Relaxed structures from a DFT study of these cases:
- an N vacancy with added H near the interface of Al2O3 on GaN(0001)
- an N vacancy near the interface of Al2O3 on GaN(0001)

They can include metastable forms and reference structures, such as a clean host or a free molecule. Learned potentials proposed many of the starting structures, and made any amorphous part.

A periodic cell (Al52Ga75H5N74O79), relaxed in r2SCAN:
285
Lattice="11.4785 0 0 -0.4415 11.47 0 -0.3313 -0.3754 23.6772" pbc="T T T"
N 7.85 5.489 0.032
N 0.789 10.078 0.036
N 8.727 2.446 0.108
N 2.519 3.996 0.064
N 10.943 4.774 0.113
N 6.528 0.16 0.232
N 0.326 1.674 0.182
N 4.741 6.256 0.166
N 1.674 7.052 0.246
N 6.953 8.546 0.151
N 3.896 9.354 0.185
N 10.035 7.825 0.293
N 9.146 10.883 0.283
Ga 5.149 1.474 0.668
Ga 2.148 2.184 0.688
Ga 7.344 3.73 0.672
Ga 4.304 4.458 0.743
Ga 2.537 10.615 0.745
Ga 10.465 2.996 0.76
Ga 1.215 5.23 0.79
Ga 9.564 5.994 0.796
Ga 6.546 6.741 0.773
Ga 3.471 7.562 0.815
Ga 0.333 8.346 0.831
Ga 5.657 9.816 0.832
Ga 10.959 11.324 0.799
Ga 8.288 0.72 0.851
Ga 8.674 9.076 0.887
N 5.171 1.428 2.659
N 2.098 2.182 2.658
N 10.485 2.951 2.708
N 7.381 3.716 2.671
N 4.296 4.478 2.704
N 1.211 5.245 2.732
N 9.592 6.003 2.744
N 6.513 6.775 2.733
N 2.528 10.602 2.71
N 10.941 11.354 2.74
N 8.271 0.674 2.777
N 3.422 7.547 2.75
N 0.339 8.314 2.764
N 8.707 9.076 2.81
N 5.632 9.837 2.768
Ga 3.418 0.918 3.336
Ga 0.34 1.68 3.348
Ga 5.625 3.202 3.329
Ga 2.538 3.955 3.34
Ga 6.49 0.169 3.369
Ga 8.708 2.468 3.364
Ga 10.918 4.731 3.366
Ga 7.822 5.486 3.362
Ga 4.744 6.261 3.361
Ga 1.658 7.026 3.384
Ga 10.045 7.788 3.39
Ga 6.942 8.552 3.413
Ga 3.853 9.335 3.382
Ga 0.782 10.091 3.406
Ga 9.164 10.868 3.4
N 6.495 0.158 5.319
N 3.408 0.909 5.296
N 0.328 1.665 5.305
N 8.711 2.446 5.319
N 5.624 3.206 5.291
N 2.531 3.95 5.291
N 10.901 4.72 5.311
N 7.819 5.501 5.315
N 4.73 6.277 5.318
N 1.64 7.01 5.326
N 10.047 7.787 5.341
N 3.845 9.322 5.337
N 9.164 10.857 5.348
N 6.949 8.566 5.358
N 0.767 10.072 5.351
Ga 5.167 1.43 5.945
Ga 4.295 4.483 5.922
Ga 1.195 5.216 5.932
Ga 8.267 0.657 5.961
Ga 2.086 2.175 5.957
Ga 10.483 2.933 5.959
Ga 7.385 3.719 5.952
Ga 9.586 6.005 5.96
Ga 6.499 6.776 5.964
Ga 3.387 7.534 5.98
Ga 0.334 8.28 6.001
Ga 8.731 9.066 5.984
Ga 5.613 9.845 5.966
Ga 2.527 10.604 5.975
Ga 10.932 11.358 5.987
N 8.268 0.64 7.914
N 5.155 1.439 7.893
N 2.077 2.162 7.916
N 10.481 2.903 7.915
N 7.391 3.724 7.905
N 4.293 4.505 7.868
N 1.162 5.157 7.856
N 9.575 6.007 7.912
N 6.497 6.798 7.916
N 3.346 7.535 7.944
N 8.75 9.062 7.939
N 5.607 9.858 7.916
N 2.517 10.604 7.925
N -0.532 11.337 7.942
N 0.344 8.256 7.96
Ga 8.708 2.426 8.536
Ga 5.608 3.226 8.504
Ga 2.544 3.949 8.501
Ga 10.86 4.701 8.534
Ga 4.715 6.299 8.515
Ga 6.959 8.599 8.527
Ga 3.833 9.329 8.541
Ga 6.486 0.189 8.554
Ga 3.405 0.91 8.574
Ga 0.327 1.64 8.604
Ga 7.813 5.517 8.561
Ga 10.063 7.763 8.6
Ga 0.777 10.04 8.598
Ga 9.177 10.857 8.578
Ga 1.59 6.894 8.672
N 5.604 3.279 10.434
N 6.475 0.283 10.505
N 3.38 0.947 10.531
N 8.72 2.449 10.473
N 2.569 4.001 10.458
N 10.822 4.718 10.502
N 7.788 5.545 10.53
N 4.708 6.371 10.456
N 6.986 8.666 10.464
N 3.877 9.438 10.479
N 9.208 10.882 10.529
N 0.327 1.631 10.602
N 10.107 7.749 10.572
N 0.801 10.031 10.565
Ga 1.184 5.355 10.784
Ga 7.376 3.72 11.043
Ga 2.094 2.253 11.15
Ga 10.463 2.93 11.12
Ga 4.328 4.574 11.068
Ga 6.496 6.874 11.105
Ga 8.772 9.11 11.111
Ga 5.66 9.962 11.068
Ga 8.272 0.678 11.18
Ga 5.117 1.547 11.171
Ga 3.579 7.73 11.232
Ga 2.533 10.643 11.207
Ga 9.536 6 11.273
Ga -0.521 11.289 11.293
Ga 0.315 8.338 11.366
H 1.979 7.808 11.602
H 8.312 0.606 12.713
O 1.081 5.139 12.686
O 7.325 3.356 12.867
O 4.819 4.802 12.898
O 6.642 7.39 12.868
O 9.087 8.991 12.94
O 5.381 10.031 12.887
O 4.739 1.98 12.957
O 1.854 2.519 12.98
O 4.04 7.552 12.981
O 10.418 3.031 13.058
O 9.074 6.13 13.142
O -0.225 10.712 13.089
O 2.579 10.821 13.094
O 0.173 7.882 13.222
Al 5.625 3.328 13.74
Al 0.553 3.66 13.716
Al 8.198 7.673 13.689
Al 8.757 2.92 13.87
Al 4.119 6.072 13.941
Al 0.876 6.403 13.891
Al 5.391 8.433 13.851
Al 4.19 10.915 13.945
Al 10.575 9.233 14.108
Al 1.159 11.134 14.324
Al 2.902 2.414 14.434
O 8.677 1.349 14.744
O 2.475 6.195 14.695
O -0.225 5.243 14.795
Al 9.388 5.738 14.922
O 6.996 8.631 14.881
O 5.56 0.51 14.998
O 4.145 3.633 14.977
O 4.326 9.458 14.995
O 9.634 7.642 15.112
O 0.456 0.79 15.181
O 3.08 0.762 15.183
O 6.666 2.999 15.224
O 8.99 4.034 15.169
O 5.112 6.83 15.155
O 0.721 9.614 15.239
O 9.463 10.284 15.24
O 1.408 3.164 15.281
Al 10.181 0.545 15.368
Al 7.049 1.199 15.587
O 7.576 5.966 15.698
Al 7.986 9.662 15.961
Al 6.534 7.332 16.175
Al 7.472 4.24 16.281
Al 2.51 6.54 16.436
Al 4.518 0.874 16.487
Al 0.683 2.045 16.6
Al -0.053 5.15 16.607
O 7.259 11.11 16.559
Al 4.347 3.986 16.709
Al 4.126 9.205 16.68
O 10.362 1.558 16.797
O 0.796 6.668 16.758
O 2.672 8.242 16.822
O 9.811 5.831 16.944
Al 0.981 8.97 16.865
Al 9.614 7.608 17.035
O 7.982 8.299 17.111
O 6.168 1.469 17.204
O 3.826 2.39 17.267
O 5.925 4.535 17.365
O 3.208 5.23 17.387
O 5.37 8.103 17.384
O 10.756 8.899 17.431
O 0.155 3.655 17.486
O 4.002 10.796 17.47
O 8.52 3.842 17.759
Al 9.525 2.455 18.02
Al 7.136 0.371 18.076
O 1.536 1.414 18.099
O 1.544 9.821 18.448
O 8.502 1.176 18.745
Al 9.076 5.361 18.695
Al 3.3 2.321 18.954
O 9.684 7.197 18.995
Al 5.072 7.688 19.08
Al 10.289 9.341 19.098
Al 1.551 -0.029 19.161
Al 5.891 4.638 19.194
O 5.918 10.799 19.262
O -0.62 11.052 19.271
Al 0.331 3.488 19.357
O 2.159 3.684 19.367
Al 2.92 5.336 19.361
O 4.64 6.016 19.402
O 1.647 6.648 19.424
O 3.744 8.823 19.432
O 8.697 10.13 19.371
Al 4.102 10.663 19.373
O 10.569 2.224 19.457
O 10.71 4.959 19.457
O 3.392 0.6 19.593
Al 1.934 8.452 19.646
Al 9.878 0.52 19.68
O 4.817 3.262 19.664
O 7.538 5.203 19.7
Al -0.215 6.673 19.831
O 6.503 8.096 19.95
Al 7.125 9.686 19.869
O 0.096 8.509 20.078
O 1.577 -0.295 21.12
O 6.729 2.074 21.333
O 0.533 3.618 21.298
O 3.033 5.153 21.296
O 3.974 10.622 21.328
O 9.335 0.639 21.409
O 3.402 2.281 21.546
Al 5.236 2.931 21.544
O 5.797 4.77 21.52
O 2.031 8.638 21.466
O 8.954 3.849 21.574
Al 7.596 5.129 21.644
O 10.776 6.318 21.564
O 7.242 9.761 21.64
Al 3.152 0.453 21.673
O 8.016 6.918 21.727
O 4.824 7.639 21.738
Al 2.233 3.643 21.846
O 10.024 9.264 21.751
Al 0.47 9.588 21.767
Al 8.339 2.13 21.901
Al 10.603 4.51 21.904
Al 6.627 8.069 21.892
Al 4.471 5.893 21.985
Al 3.656 8.999 22.008
Al 9.62 7.527 22.148
Al 8.765 10.482 22.142
H -0.029 1.274 22.838
H 6.233 -0.25 22.888
H 1.342 6.706 22.904
N 3.082 0.499 23.646
N 5.253 2.855 23.641

A periodic cell (Al52Ga75H5N74O79, charge -1, net moment 1 μB), relaxed in r2SCAN:
285
Lattice="11.4785 0 0 -0.4415 11.47 0 -0.3313 -0.3754 23.6772" pbc="T T T"
N 7.858 5.492 0.035
N 0.79 10.084 0.035
N 8.735 2.45 0.108
N 2.523 4 0.08
N 10.949 4.78 0.112
N 6.96 8.55 0.15
N 6.534 0.167 0.231
N 0.332 1.679 0.185
N 4.746 6.26 0.161
N 1.681 7.057 0.246
N 3.902 9.362 0.187
N 10.041 7.829 0.292
N 9.15 10.883 0.286
Ga 5.154 1.479 0.676
Ga 2.153 2.187 0.701
Ga 7.352 3.733 0.675
Ga 4.31 4.465 0.75
Ga 2.54 10.621 0.748
Ga 10.471 3.002 0.764
Ga 1.218 5.237 0.797
Ga 9.573 5.998 0.8
Ga 6.552 6.745 0.772
Ga 3.478 7.568 0.815
Ga 0.339 8.352 0.833
Ga 5.665 9.822 0.831
Ga 10.962 11.329 0.802
Ga 8.295 0.726 0.854
Ga 8.68 9.077 0.891
N 5.178 1.435 2.662
N 2.105 2.19 2.665
N 10.495 2.959 2.711
N 7.388 3.721 2.67
N 4.304 4.483 2.705
N 1.22 5.253 2.734
N 9.603 6.009 2.746
N 6.524 6.781 2.727
N 3.432 7.555 2.747
N 2.532 10.613 2.708
N 10.949 11.362 2.741
N 8.281 0.682 2.777
N 0.348 8.322 2.763
N 8.718 9.082 2.81
N 5.643 9.847 2.763
Ga 3.424 0.926 3.348
Ga 5.632 3.208 3.338
Ga 6.5 0.177 3.374
Ga 0.348 1.686 3.361
Ga 8.719 2.476 3.371
Ga 2.545 3.965 3.352
Ga 10.93 4.738 3.378
Ga 7.832 5.492 3.364
Ga 4.755 6.266 3.361
Ga 1.667 7.035 3.391
Ga 10.056 7.794 3.398
Ga 6.951 8.559 3.412
Ga 3.862 9.347 3.378
Ga 0.79 10.098 3.415
Ga 9.174 10.875 3.406
N 6.507 0.171 5.318
N 3.414 0.921 5.303
N 0.34 1.673 5.314
N 8.725 2.456 5.321
N 5.632 3.214 5.294
N 2.538 3.962 5.297
N 10.919 4.729 5.318
N 7.833 5.506 5.31
N 4.749 6.279 5.306
N 1.657 7.022 5.325
N 10.062 7.794 5.343
N 6.96 8.575 5.349
N 3.857 9.343 5.323
N 9.178 10.867 5.348
N 0.776 10.079 5.355
Ga 4.301 4.493 5.933
Ga 8.279 0.667 5.967
Ga 5.173 1.437 5.956
Ga 2.095 2.19 5.978
Ga 10.497 2.944 5.975
Ga 7.394 3.727 5.958
Ga 1.21 5.235 5.958
Ga 9.599 6.01 5.967
Ga 6.515 6.784 5.963
Ga 3.414 7.55 5.966
Ga 0.35 8.285 6.022
Ga 8.742 9.075 5.985
Ga 5.624 9.855 5.966
Ga 2.535 10.613 5.987
Ga 10.946 11.365 6.004
N 8.281 0.653 7.914
N 5.158 1.445 7.9
N 2.086 2.183 7.934
N 10.495 2.914 7.926
N 7.396 3.729 7.904
N 4.295 4.513 7.872
N 1.18 5.191 7.878
N 9.587 6.008 7.909
N 6.525 6.806 7.903
N 3.406 7.561 7.9
N 8.761 9.075 7.929
N 5.624 9.873 7.906
N 2.521 10.615 7.931
N -0.076 -0.125 7.955
N 0.36 8.255 7.97
Ga 8.717 2.438 8.544
Ga 5.61 3.236 8.511
Ga 2.541 3.977 8.542
Ga 4.743 6.308 8.511
Ga 6.971 8.608 8.525
Ga 3.85 9.345 8.546
Ga 6.498 0.198 8.556
Ga 3.404 0.92 8.596
Ga 0.34 1.648 8.627
Ga 10.882 4.718 8.552
Ga 7.827 5.522 8.566
Ga 10.067 7.768 8.606
Ga 0.786 10.032 8.629
Ga 9.187 10.865 8.584
Ga 1.671 6.933 8.714
N 5.594 3.279 10.436
N 4.773 6.357 10.438
N 6.485 0.283 10.499
N 8.714 2.452 10.478
N 2.539 4.05 10.498
N 10.809 4.712 10.512
N 7.788 5.533 10.526
N 6.978 8.678 10.456
N 3.887 9.452 10.479
N 9.21 10.893 10.53
N 3.364 0.954 10.552
N 0.335 1.628 10.624
N 10.016 7.755 10.556
N 0.794 9.968 10.59
Ga 1.132 5.457 10.848
Ga 7.366 3.723 11.049
Ga 10.461 2.926 11.124
Ga 4.324 4.592 11.069
Ga 6.514 6.881 11.101
Ga 3.538 7.685 11.15
Ga 8.759 9.121 11.109
Ga 5.653 9.961 11.057
Ga 8.275 0.681 11.179
Ga 5.122 1.539 11.164
Ga 2.093 2.283 11.192
Ga 2.518 10.622 11.217
Ga 9.522 6.001 11.264
Ga 0.325 8.147 11.336
Ga -0.504 11.257 11.288
H 1.997 7.763 11.682
H 8.314 0.62 12.712
O 1.066 5.126 12.741
O 4.814 1.936 12.947
O 7.316 3.385 12.881
O 4.775 4.787 12.916
O 6.675 7.399 12.862
O 4.074 7.545 12.927
O 9.091 9.021 12.946
O 5.419 10.028 12.887
O 1.834 2.531 13.044
O 10.391 3.029 13.067
O 9.067 6.131 13.143
O -0.225 10.766 13.106
O 2.59 10.865 13.114
O 0.145 7.92 13.326
Al 5.602 3.32 13.738
Al 0.502 3.678 13.738
Al 8.222 7.691 13.688
Al 5.4 8.411 13.826
Al 8.735 2.916 13.873
Al 4.085 6.099 13.925
Al 0.841 6.418 13.913
Al 4.218 10.889 13.913
Al 10.591 9.283 14.078
Al 1.158 11.211 14.32
Al 2.808 2.47 14.544
O 2.451 6.228 14.717
O 8.641 1.346 14.752
O -0.28 5.247 14.8
Al 9.347 5.73 14.921
O 6.991 8.625 14.891
O 5.507 0.49 15.022
O 4.115 3.621 15.004
O 4.308 9.433 14.974
O 5.111 6.829 15.132
O 9.587 7.616 15.134
O 0.401 0.854 15.151
O 6.635 2.991 15.238
O 8.98 4.012 15.193
O 2.995 0.826 15.253
O 0.738 9.731 15.277
O 9.46 10.268 15.25
Al 10.14 0.533 15.362
O 1.325 3.225 15.361
Al 7.007 1.188 15.591
O 7.549 5.935 15.716
Al 7.979 9.648 15.973
Al 6.522 7.319 16.161
Al 7.463 4.217 16.304
Al 4.471 0.867 16.497
Al 2.452 6.507 16.471
Al 0.618 1.995 16.625
Al -0.116 5.043 16.598
O 7.244 11.102 16.56
Al 4.356 3.983 16.728
Al 4.088 9.173 16.655
O 2.598 8.235 16.834
O 10.32 1.437 16.855
O 0.787 6.469 16.885
Al 0.997 9.136 16.896
O 9.777 5.811 16.977
Al 9.623 7.595 17.024
O 7.983 8.291 17.13
O 6.135 1.45 17.213
O 3.813 2.396 17.297
O 5.928 4.52 17.394
O 3.245 5.238 17.413
O 5.341 8.084 17.372
O 10.791 8.875 17.439
O -0.023 3.553 17.526
O 3.962 10.769 17.457
O 8.506 3.816 17.786
Al 9.561 2.456 18.038
Al 7.135 0.376 18.079
O 1.496 1.399 18.112
O 1.563 9.866 18.491
Al 9.073 5.352 18.698
O 8.485 1.186 18.769
Al 3.311 2.336 18.984
O 9.7 7.216 19.015
Al 5.066 7.684 19.074
Al 10.268 9.296 19.111
Al 1.524 -0.008 19.206
Al 5.895 4.641 19.214
O 5.898 10.794 19.25
O 2.134 3.687 19.345
O -0.635 11.016 19.302
Al 0.31 3.462 19.39
Al 2.921 5.332 19.361
O 4.645 6.016 19.434
O 3.74 8.816 19.435
O 8.68 10.119 19.36
Al 4.079 10.659 19.353
O 10.561 2.189 19.516
O 10.702 4.949 19.49
O 1.667 6.649 19.467
O 3.387 0.614 19.602
Al 9.856 0.494 19.681
O 4.812 3.272 19.687
O 7.542 5.21 19.712
Al 1.937 8.452 19.658
Al -0.197 6.665 19.826
O 6.495 8.092 19.947
Al 7.107 9.686 19.862
O 0.109 8.508 20.087
O 1.569 -0.273 21.139
O 6.728 2.078 21.345
O 0.539 3.61 21.315
O 3.038 5.137 21.302
O 3.97 10.627 21.324
O 9.319 0.624 21.416
O 5.805 4.772 21.53
O 2.034 8.656 21.477
O 3.398 2.286 21.551
Al 5.239 2.937 21.562
O 8.957 3.85 21.582
O 10.789 6.323 21.57
O 7.232 9.761 21.635
Al 3.157 0.459 21.679
Al 7.603 5.131 21.652
O 8.02 6.921 21.73
O 4.824 7.644 21.745
O 10.018 9.262 21.744
Al 0.467 9.594 21.766
Al 8.343 2.127 21.899
Al 2.233 3.644 21.872
Al 10.606 4.516 21.901
Al 6.628 8.069 21.891
Al 4.473 5.896 21.977
Al 3.661 9.007 22.012
Al 9.627 7.526 22.146
Al 8.756 10.474 22.146
H -0.02 1.279 22.841
H 6.239 -0.237 22.888
H 1.344 6.709 22.903
N 3.088 0.506 23.65
N 5.257 2.86 23.645

A periodic cell (Al52Ga75H5N74O79, charge -2), relaxed in r2SCAN:
285
Lattice="11.4785 0 0 -0.4415 11.47 0 -0.3313 -0.3754 23.6772" pbc="T T T"
N 7.848 5.486 0.036
N 0.788 10.076 0.037
N 8.728 2.444 0.11
N 2.521 3.998 0.054
N 10.94 4.774 0.107
N 6.527 0.159 0.231
N 0.325 1.674 0.178
N 4.74 6.255 0.17
N 1.674 7.052 0.247
N 6.952 8.545 0.153
N 3.896 9.353 0.182
N 10.029 7.825 0.302
N 9.141 10.883 0.284
Ga 5.146 1.472 0.67
Ga 2.149 2.187 0.685
Ga 7.344 3.728 0.678
Ga 4.301 4.457 0.745
Ga 2.537 10.614 0.746
Ga 10.466 2.998 0.761
Ga 1.214 5.228 0.786
Ga 9.565 5.992 0.801
Ga 6.545 6.74 0.78
Ga 3.47 7.562 0.819
Ga 0.331 8.346 0.836
Ga 5.655 9.814 0.833
Ga 10.957 11.324 0.798
Ga 8.286 0.721 0.857
Ga 8.671 9.076 0.894
N 5.175 1.431 2.657
N 2.101 2.185 2.651
N 10.487 2.955 2.705
N 7.383 3.72 2.671
N 4.3 4.481 2.701
N 1.214 5.247 2.725
N 9.594 6.006 2.745
N 6.516 6.777 2.734
N 3.425 7.549 2.748
N 2.531 10.604 2.707
N 10.943 11.357 2.735
N 8.273 0.679 2.778
N 0.342 8.317 2.763
N 8.709 9.078 2.811
N 5.635 9.84 2.766
Ga 3.42 0.921 3.34
Ga 5.627 3.206 3.338
Ga 2.542 3.959 3.347
Ga 6.492 0.171 3.378
Ga 0.342 1.684 3.351
Ga 8.712 2.474 3.373
Ga 10.922 4.735 3.375
Ga 7.826 5.49 3.374
Ga 4.747 6.263 3.372
Ga 1.661 7.029 3.392
Ga 10.049 7.79 3.402
Ga 6.945 8.555 3.424
Ga 3.856 9.336 3.388
Ga 0.786 10.094 3.413
Ga 9.168 10.87 3.406
N 6.501 0.163 5.321
N 3.415 0.913 5.29
N 0.332 1.675 5.298
N 8.718 2.457 5.32
N 5.631 3.216 5.29
N 2.541 3.954 5.287
N 10.906 4.729 5.31
N 7.827 5.509 5.319
N 4.738 6.282 5.317
N 1.647 7.016 5.322
N 10.056 7.793 5.343
N 3.852 9.324 5.33
N 0.774 10.08 5.349
N 9.171 10.862 5.343
N 6.957 8.571 5.359
Ga 4.3 4.493 5.943
Ga 1.204 5.223 5.947
Ga 8.279 0.666 5.966
Ga 5.171 1.441 5.952
Ga 2.091 2.179 5.964
Ga 10.493 2.946 5.976
Ga 7.391 3.73 5.971
Ga 9.595 6.014 5.982
Ga 6.504 6.782 5.984
Ga 3.392 7.538 6.001
Ga 0.346 8.285 6.024
Ga 8.741 9.071 6
Ga 5.615 9.846 5.982
Ga 2.538 10.606 5.986
Ga 10.938 11.367 5.994
N -0.09 -0.114 7.934
N 8.288 0.658 7.905
N 5.164 1.458 7.889
N 2.082 2.157 7.908
N 10.49 2.92 7.92
N 7.396 3.741 7.915
N 4.3 4.518 7.877
N 1.178 5.159 7.851
N 9.59 6.021 7.922
N 6.51 6.809 7.921
N 3.357 7.54 7.938
N 8.766 9.073 7.942
N 5.613 9.86 7.919
N 2.536 10.607 7.918
N 0.364 8.272 7.961
Ga 6.502 0.199 8.53
Ga 5.611 3.246 8.532
Ga 2.547 3.946 8.517
Ga 6.977 8.608 8.544
Ga 3.413 0.91 8.579
Ga 0.332 1.652 8.624
Ga 8.718 2.445 8.551
Ga 10.891 4.723 8.562
Ga 7.828 5.537 8.592
Ga 4.719 6.321 8.565
Ga 10.095 7.778 8.64
Ga 3.833 9.315 8.589
Ga 0.786 10.065 8.611
Ga 9.188 10.867 8.593
Ga 1.607 6.897 8.743
N 6.51 0.296 10.454
N 3.412 0.942 10.525
N 8.724 2.473 10.481
N 5.61 3.3 10.462
N 2.605 3.913 10.453
N 10.857 4.743 10.505
N 4.703 6.417 10.478
N 7.017 8.69 10.474
N 3.878 9.407 10.511
N 0.799 10.136 10.539
N 9.21 10.894 10.539
N 0.321 1.656 10.618
N 7.803 5.578 10.556
N 10.184 7.782 10.588
Ga 1.311 5.324 10.883
Ga 5.644 9.976 11.007
Ga 5.156 1.534 11.125
Ga 10.468 2.967 11.128
Ga 7.383 3.753 11.067
Ga 4.312 4.631 11.081
Ga 6.459 6.915 11.104
Ga 8.835 9.097 11.12
Ga 8.281 0.689 11.176
Ga 2.107 2.212 11.166
Ga 2.544 10.634 11.194
Ga -0.075 -0.176 11.298
Ga 9.588 6.046 11.265
Ga 0.666 8.282 11.306
Ga 3.225 7.686 11.372
H 2.646 6.092 11.878
H 8.31 0.643 12.712
O 0.835 4.977 12.72
O 5.425 10.261 12.833
O 7.308 3.323 12.883
O 4.831 4.748 12.942
O 6.626 7.446 12.884
O 4.874 1.743 12.973
O 1.857 2.454 13.02
O 9.05 8.985 12.972
O 10.373 2.941 13.091
O 4.136 7.675 13.053
O -0.255 10.717 13.115
O 2.554 10.872 13.085
O 9.055 6.106 13.152
O 0.14 7.829 13.234
Al 5.606 3.234 13.749
Al 0.491 3.558 13.737
Al 8.189 7.64 13.7
Al 5.426 8.708 13.714
Al 0.827 6.331 13.838
Al 8.725 2.89 13.897
Al 4.1 6.116 13.856
Al 4.184 11.197 13.875
Al 10.584 9.194 14.065
Al 1.146 11.073 14.327
Al 2.807 2.372 14.525
O 2.439 6.132 14.571
O 8.678 1.331 14.799
O -0.25 5.254 14.873
Al 9.41 5.717 14.916
O 6.882 8.584 14.931
O 4.376 9.601 14.934
O 4.137 3.472 14.983
O 5.591 0.556 15.097
O 9.558 7.606 15.128
O 0.471 0.738 15.247
O 3.115 0.73 15.198
O 6.672 2.993 15.248
O 8.961 4.035 15.182
O 0.7 9.553 15.231
O 1.348 3.129 15.318
O 9.425 10.246 15.267
Al 10.187 0.503 15.396
O 4.791 6.507 15.47
Al 7.076 1.216 15.66
O 7.515 5.963 15.727
Al 7.93 9.631 15.981
Al 6.373 7.252 16.155
Al 7.46 4.24 16.296
Al 2.782 6.563 16.27
Al 4.542 0.91 16.532
Al 0.655 2.041 16.646
Al 0.037 5.238 16.644
Al 4.156 9.3 16.606
O 7.244 11.094 16.607
Al 4.347 3.999 16.679
O 0.954 6.746 16.697
O 2.767 8.271 16.736
O 10.352 1.575 16.812
Al 0.998 8.756 16.799
O 9.86 5.854 17.008
Al 9.553 7.609 17.016
O 7.953 8.308 17.156
O 6.2 1.505 17.284
O 3.83 2.405 17.303
O 5.921 4.507 17.39
O 3.168 5.196 17.382
O 5.359 8.165 17.373
O 10.769 8.815 17.432
O 0.186 3.709 17.524
O 4.024 10.828 17.504
O 8.525 3.856 17.778
Al 9.509 2.458 18.043
Al 7.138 0.361 18.121
O 1.537 1.408 18.117
O 1.546 9.757 18.429
Al 9.079 5.374 18.72
O 8.513 1.167 18.775
Al 3.306 2.319 18.983
Al 1.565 -0.076 19.12
O 9.659 7.198 19.073
Al 5.057 7.697 19.054
Al 10.3 9.313 19.073
Al 5.881 4.631 19.201
O -0.611 11.033 19.234
Al 2.901 5.341 19.31
O 5.928 10.776 19.296
Al 0.331 3.492 19.373
O 2.162 3.675 19.41
O 4.628 6.019 19.375
O 1.616 6.638 19.43
O 8.717 10.118 19.392
Al 4.109 10.65 19.387
O 10.578 2.217 19.462
O 10.689 4.95 19.532
O 3.741 8.816 19.471
O 3.391 0.584 19.603
Al 1.925 8.442 19.649
Al 9.899 0.503 19.683
O 4.823 3.252 19.695
O 7.528 5.194 19.716
Al -0.232 6.678 19.869
O 6.489 8.069 19.947
Al 7.144 9.644 19.854
O 0.089 8.512 20.105
O 1.571 -0.315 21.112
O 6.729 2.063 21.346
O 0.528 3.602 21.314
O 3.029 5.165 21.291
O 3.973 10.62 21.342
O 9.347 0.632 21.413
O 3.398 2.271 21.548
O 5.79 4.771 21.531
O 2.026 8.62 21.477
Al 5.236 2.925 21.553
O 8.947 3.842 21.582
Al 7.589 5.123 21.65
O 10.787 6.327 21.604
O 7.247 9.74 21.631
Al 3.141 0.444 21.667
O 8.012 6.91 21.738
Al 2.236 3.647 21.827
O 4.824 7.631 21.75
O 10.021 9.26 21.776
Al 0.465 9.574 21.767
Al 8.342 2.123 21.905
Al 10.599 4.511 21.892
Al 6.621 8.058 21.894
Al 4.462 5.89 21.99
Al 3.653 8.99 22.001
Al 8.76 10.474 22.142
Al 9.613 7.528 22.158
H -0.031 1.277 22.835
H 6.231 -0.249 22.887
H 1.341 6.71 22.904
N 3.078 0.497 23.643
N 5.252 2.853 23.642
